r2SCAN+rVV10 run on Al_Hf point defect in Pca21-HfO2, located at the 90° domain wall (head-to-tail configuration, wall plane (011)), a twin that exchanges b and c, by the operation (a,c,b), charge -1, defect at (0.5, 0.5, 0) of the non-polar parent's cell, one defect per 74 Å² of wall (remark: not checked against measurements; the two domains differ here, though by symmetry they shouldn't; the periodic cell distorts the wall's potential step; uncorrected for its images' field, which can attract the wall) finished: size of its energy difference between the two domains = 0.034 eV
PBEsol on r2SCAN+rVV10 geometries run on substitutional nitrogen at the O site in the 180° polarization domain wall lying on (010) in Pca2_1 Hf0.5Zr0.5O2, with the tetragonal pattern kept and the polar layers in register, cations ordered in planes that alternate along c, at +1% biaxial strain across the polar axis, charge -1, defect at (0.25, 0.75, 0.25) of the non-polar parent's cell, 3-fold O site, one defect per 53 Å² of wall (remark: not checked against measurements; uncorrected for its images' field, which can attract the wall) finished: size of its energy difference between the two domains = 0.015 eV
r2SCAN on r2SCAN+rVV10 geometries run on Y in place of Hf at the head-to-tail 90° domain wall on (011) in polar orthorhombic (Pca21) HfO2, a twin that exchanges b and c, by the operation (a,c,b), charge -1, defect at (0.5, 0.5, 0) of the non-polar parent's cell, one defect per 74 Å² of wall (remark: not checked against measurements; the periodic cell distorts the wall's potential step; uncorrected for its images' field, which can attract the wall) finished: size of its energy difference between the two domains = 0.025 eV
r2SCAN on r2SCAN+rVV10 geometries run on La substituting for Hf paired with an O vacancy at the 180° domain wall on (010) in polar orthorhombic (Pca2₁) Hf0.5Zr0.5O2, with the tetragonal pattern reversed and the polar layers in register, which is locally Pbca, cations ordered in planes that alternate along c, charge +1, defect at (0, 0, 0) and (-0.25, -0.25, 0.25) of the non-polar parent's cell, 3-fold O site, one defect per 53 Å² of wall (remark: not checked against measurements; uncorrected for its images' field, which can attract the wall; the defect changes its form as the wall passes) finished: size of its energy difference between the two domains = 0.000 eV
LDA on r2SCAN+rVV10 geometries run on Y substituting for Zr paired with an O vacancy at the 180° domain wall on (010) in polar orthorhombic (Pca2₁) ZrO2, with the tetragonal pattern kept and the polar layers in register, charge +1, defect at (0, 0, 0) and (0.25, -0.25, -0.25) of the non-polar parent's cell, 3-fold O site, one defect per 54 Å² of wall (remark: not checked against measurements; uncorrected for its images' field, which can attract the wall; the defect changes its form as the wall passes) finished: size of its energy difference between the two domains = 0.011 eV
LDA on r2SCAN+rVV10 geometries run on La substituting for Hf paired with an O vacancy at the 180° domain wall on (010) in polar orthorhombic (Pca2₁) HfO2, with the tetragonal pattern kept and the polar layers in register, charge +1, defect at (0, 0, 0) and (-0.25, -0.25, 0.25) of the non-polar parent's cell, 3-fold O site, one defect per 53 Å² of wall (remark: not checked against measurements; the defect's form is only metastable; uncorrected for its images' field, which can attract the wall) finished: size of its energy difference between the two domains = 0.440 eV
r2SCAN on r2SCAN+rVV10 geometries run on V_O at the 180° (100) domain wall in orthorhombic Pca2_1 Hf0.5Zr0.5O2, with the tetragonal pattern kept and the polar layers in register, cations ordered in planes that alternate along c, charge 0, defect at (0.25, 0.25, 0.25) of the non-polar parent's cell, 4-fold O site, one defect per 51 Å² of wall (remark: not checked against measurements) finished: size of its energy difference between the two domains = 0.038 eV
HSE06 on r2SCAN+rVV10 geometries run on Sr substituting for Hf paired with an O vacancy at the 180° domain wall on (100) in polar orthorhombic (Pca2₁) HfO2, with the tetragonal pattern reversed and the polar layers in register, charge 0, defect at (0, 0, 0) and (0.25, -0.25, 0.25) of the non-polar parent's cell, 3-fold O site, one defect per 51 Å² of wall (remark: not checked against measurements) finished: size of its energy difference between the two domains = 0.013 eV
r2SCAN+rVV10 run on Ta in place of Hf paired with N in place of O at the 180° domain wall on (010) in polar orthorhombic (Pca21) Hf0.5Zr0.5O2, with the tetragonal pattern kept and the polar layers in register, cations ordered in planes that alternate along c, charge 0, defect at (0, 0, 0) and (0.25, -0.25, 0.25) of the non-polar parent's cell, 3-fold O site, one defect per 53 Å² of wall (remark: not checked against measurements) finished: size of its energy difference between the two domains = 0.405 eV
HSE06 on r2SCAN+rVV10 geometries run on Al substituting for Hf paired with an O vacancy at the 180° domain wall on (100) in polar orthorhombic (Pca2₁) Hf0.5Zr0.5O2, with the tetragonal pattern reversed and the polar layers in register, cations ordered in planes that alternate along c, charge +1, defect at (0, 0, 0) and (0.25, -0.25, 0.25) of the non-polar parent's cell, 3-fold O site, one defect per 51 Å² of wall (remark: not checked against measurements; the defect changes its form as the wall passes; uncorrected for its images' field, which can attract the wall) finished: size of its energy difference between the two domains = 0.012 eV
r2SCAN on r2SCAN+rVV10 geometries run on substitutional lanthanum at the Zr site in the 180° polarization domain wall lying on (100) in Pca2_1 ZrO2, with the tetragonal pattern kept and the polar layers in register, charge -1, defect at (0, 0, 0) of the non-polar parent's cell, one defect per 51 Å² of wall (remark: not checked against measurements; uncorrected for its images' field, which can attract the wall) finished: size of its energy difference between the two domains = 0.007 eV
r2SCAN on r2SCAN+rVV10 geometries run on Y in place of Hf at the head-to-tail 90° domain wall on (011) in polar orthorhombic (Pca21) Hf0.5Zr0.5O2, a twin that exchanges b and c, by the operation (a,c,b), cations ordered in planes that alternate along a, charge -1, defect at (0, 0, 0) of the non-polar parent's cell, one defect per 75 Å² of wall (remark: not checked against measurements; the periodic cell distorts the wall's potential step; uncorrected for its images' field, which can attract the wall) finished: size of its energy difference between the two domains = 0.000 eV